DFT results

Ca₃I₃P in #221, neutral iodine monovacancy, 28 atoms/cell
functional: DFT-PBE
total spin moment per cell: 1 Bohr magnetons
largest single-site spin moment (m_max): 0.020 Bohr magnetons